Calculated properties

When CrTiVO6 (space group P42nm) is calculated with r2SCAN with spin–orbit coupling, the magnetic anisotropy constant is -0.034 MJ/m³, the magnetic anisotropy energy is -0.019 meV per magnetic atom and the spin magnetisation is 0.39 T.